Calculations on N_O-V_Zn in wurtzite ZnO (charge -2, spin 1/2, about Cs symmetry, nucleus: Zn with 1 N at 1.91 Å and 3 O at 1.96 to 2.03 Å, 1.91 Å from the atom with the most spin) with DD-PBE0 on HSE06 geometries yield a ⁶⁷Zn electric quadrupole coupling e²qQ/h of -23.9 MHz and a net spin within the atom's Voronoi cell of 0.015 electrons.